DFT results

When the (001) surface of Sr3Ti2O5F4 in I4/mmm (ending in F over Sr, from the bulk band edges) is calculated with r2SCAN meta-GGA, the ionization energy is 5.7 eV. We ran r2SCAN with HSE06 band edges on an As atom occupying a Ge lattice site in Ba₂Ge in Pnma (Δμ at the growth limit of lowest defect ΔHf) (remark: further charges may be stable) and found that its formation energy with the Fermi level at midgap is -0.04 eV.